Computed values

r2SCAN meta-GGA run on Ti2AlC (titanium aluminum carbide) in P6_3/mmc, O bound to the Al vacancy, nearest neighbors of O: 3 Ti finished: closest O-Ti contact = 1.97 angstrom, off-center displacement of O from the vacancy at the nearest ideal Al site = 1.17 angstrom
r2SCAN meta-GGA run on pentatitanium trisilicide in P6_3/mcm, O bound to the Si vacancy, nearest neighbors of O: 3 Ti finished: closest O-Ti contact = 1.97 angstrom, off-center displacement of O from the vacancy at the nearest ideal Si site = 1.04 angstrom
r2SCAN meta-GGA run on dititanium nitride in P4_2/mnm, interstitial oxygen diffusion, highest saddle point on the [001] migration path, O adjacent to 4 Ti finished: closest O-Ti contact = 2.00 angstrom, distance between the O atom and the closest Ti site of the perfect lattice = 1.93 angstrom, site-to-site distance d for the O jump = 1.51 angstrom